Calculated properties

| Compound | Space group | System | Theory | Remark | N(E) within ~0.2 eV of EF [states/eV per atom] |
|---|---|---|---|---|---|
| PbCdTe2 | R-3m | +2.4% uniaxial strain along [0001], other dimensions held | DFT-PBE | - | 0.081 |
| Mn3RhN | Pm-3m | +1.2% biaxial strain in the (001) plane | DFT-r2SCAN | doubtful | 1.310 |